First-principles data

formula	space group	theory	D_calc [g cm⁻³]	signed distance to the hull of all other phases (positive above) [meV atom⁻¹]	atomisation energy per atom [eV per atom]	measured
CSi	P-3m1	r²SCAN	3.17	103	6.34	CSi (4H, P63mc): density = 3.2 g/cm³; CSi (phase not stated): cohesive energy = 1230 kJ/mol (298 K, enthalpy of atomization at 25 C)
Ac4As2NSb	I-42d	r²SCAN	7.76	50	4.94	-